DFT results

HfGeSi2O8 (space group P3m1, no. 156)
functional: PBE0
calculated band gap: 6.60 eV

NbTiH4 (space group R-3m, no. 166)
functional: PBEsol
calculated band gap: 0.00 eV

tin ditelluride (SnTe2) (space group Fd-3m, no. 227)
functional: HSEsol
calculated band gap: 0.00 eV

GeBi3SbTe7 (space group P3m1, no. 156)
functional: r²SCAN
calculated band gap: 0.51 eV

Na2Hf2O5 (space group P4/mmm)
functional: PBE0@PBE
calculated band gap: 4.24 eV

TlCu4Se3 (space group P4/mmm), -3% uniaxial strain along [001]
functional: SCAN
calculated band gap: 0.00 eV

AlBiO4 (space group I-4)
functional: GW (G0W0 from PBE)
calculated band gap: 3.56 eV

sodium oxide (Na2O) (space group P63/mmc, no. 194)
functional: HSE06
calculated band gap: 2.89 eV

Sn4Cu3Au4Pd (space group C2/m, no. 12)
functional: PBE
calculated band gap: 0.00 eV

VTa2C3 (space group C2/m, no. 12), Immm ordered phase
functional: LDA
calculated band gap: 0.00 eV

SnSiO4 (space group Cmmm, no. 65), (001) biaxial strain, ε = +2%
functional: GW (G0W0 from PBEsol)
calculated band gap: 3.79 eV

cadmoselite (cadmium selenide), (11-20) biaxial strain, ε = -0.8%
functional: HSE06@PBE
calculated band gap: 1.44 eV
lab value: unstrained CdSe (α, P63mc): band gap = 1.74 eV (298 K)

AlGaBN3 (space group P3m1, no. 156), external pressure of 6 GPa
functional: PW91
calculated band gap: 2.90 eV

AlScLa2O6 (space group P4/mmm, no. 123), external pressure of 5 GPa
functional: PBEsol
calculated band gap: 2.82 eV

Al3InO6 (space group R3, no. 146)
functional: WC
calculated band gap: 3.41 eV

ZnMgO2 (space group P-4m2, no. 115), (001) biaxial strain, ε = +2%
functional: SCAN
calculated band gap: 2.48 eV
lab value: Mg0.5Zn0.5O (alloy): band gap = 4.5 eV (film)

W2ZnCdO8 (space group P2, no. 3), (001) biaxial strain, ε = -1%
functional: vdW-DF-cx
calculated band gap: 2.90 eV

cadmium pyrotantalate (Cd2Ta2O7) (space group Fd-3m, no. 227), +3% biaxial strain in (001), no Poisson relaxation
functional: HSE06@PBE
calculated band gap: 3.36 eV
lab value: unstrained Cd2Ta2O7 (Fd-3m): band gap = 3.35 eV

Sn2S3Se (space group Cm, no. 8), ordered, space group Cm, 33% unlike pairs
functional: GLLB-SC
calculated band gap: 1.36 eV

PbGeO3 (space group Pm-3m)
functional: vdW-DF2
calculated band gap: 0.00 eV
lab value: PbGeO3 (phase not stated): optical gap = 3.94 eV (powder, nanostructure, flower-like microstructures of nanorods 100-300 nm wide, optical absorption edge)

LiSbO2 (space group P4mm, no. 99), [110] axis strained by +1.6%, remaining dimensions unchanged
functional: HSE06@PBE
remark: doubtful: the step to a band edge, which was taken from another method's bands, may not hold here
calculated band gap: 1.89 eV

Ta2YLaO8 (space group P2, no. 3)
functional: HSE06@PBE
calculated band gap: 5.86 eV

LiKH2O2 (space group P-4m2, no. 115)
functional: RPBE+D3
calculated band gap: 3.34 eV

Hf3CN2 (space group P-3m1, no. 164), uniaxial strain ∥ [0001]: +2%
functional: PBEsol
calculated band gap: 0.00 eV

cesium silver antimony chloride double perovskite (space group Fm-3m, no. 225), +2% biaxial strain in (110), no Poisson relaxation
functional: HSE06@PBE
calculated band gap: 2.24 eV

MgZn4S3Se2 (space group R3m), +2.4% uniaxial strain along [1-100], other dimensions held
functional: AM05
calculated band gap: 1.54 eV

KLi2AuO2 (space group Imm2)
functional: PBE
calculated band gap: 0.62 eV

SnZr2HfS8 (space group C2/m, no. 12), (001) biaxial strain, ε = +3%
functional: PBE
calculated band gap: 0.00 eV

Ga2In2Se3Te, isolated sheet, +3% in-plane biaxial strain
functional: HSE06@PBE
calculated band gap: 1.75 eV

Sc3InAlN5 (space group R3m)
functional: PBEsol
calculated band gap: 0.85 eV

antiperovskite Ca3SnO (space group Pm-3m)
functional: HSE06
calculated band gap: 0.44 eV

LaBi3O8 (space group Cm), +4.5% biaxial strain in the (100) plane, other dimensions held
functional: HSE06@PBE
calculated band gap: 1.60 eV